Q: What does RPA+ on r2SCAN's orbitals give for the tin–vacancy pair moving on the yttrium sublattice in yttrium oxyfluoride (rhombohedral, 2- charge state) (remark: this method missed its lab check)?
A: The hopping barrier within the (0 0 1) plane is 3.34 eV.

Q: What does r2SCAN meta-GGA give for aluminum interstitial migration in gallium phosphide (space group F-43m) (zinc-blende, 3+ charge state)?
A: The migration energy (E_m) for three-dimensional transport is 1.18 eV.

Q: What does HSE06 on a learned potential's paths give for Be migration by the interstitial mechanism in zinc-blende BeS (space group F-43m) (charge: 2, path: the easiest)?
A: The diffusion energy barrier is 0.78 eV.

Task: estimate the r2SCAN meta-GGA result for zirconium interstitial migration in ordered Si0.5Ge0.5 (ordered zinc-blende, neutral charge state, unpaired electrons: 2).
Answer: migration energy barrier for 3D percolation 2.09 eV

Q: What does HSE06 hybrid DFT give for boron interstitial migration in lanthanum aluminate (space group R-3c) (rhombohedral, 3+ charge state)?
A: The barrier to migration along the (0 0 1) plane is 1.52 eV.

Q: What does r2SCAN on a learned potential's paths give for oxygen vacancy hopping in cubic barium stannate (space group Pm-3m) (ion charge: -2, path: the easiest)?
A: The diffusion energy barrier is 0.91 eV.

Task: estimate the HSE06 hybrid DFT result for C migration by the interstitial mechanism in BN (space group F-43m) (zinc-blende, charge +2).
Answer: migration energy (E_m) for three-dimensional transport 1.58 eV

Task: estimate the RPA+ on HSE06's orbitals result for molybdenum interstitial migration in zinc telluride (zinc-blende, neutral charge state) (remark: The search reached its limit of time before it had tried every likely hop, so a lower path is likelier than usual; At the highest saddle the closed shell isn't the lowest electronic state; If the spin changes on the way, to 4 unpaired electrons, the barrier in r2SCAN could be as low as 0.58 eV; If the spin changes on the way, to 4 unpaired electrons, the barrier in HSE06 could be as low as 0.59 eV; If the spin changes on the way, to 2 unpaired electrons, the barrier in r2SCAN in the smaller cell could be as low as 1.16 eV; this method missed its lab check).
Answer: migration energy barrier for 3D percolation 2.02 eV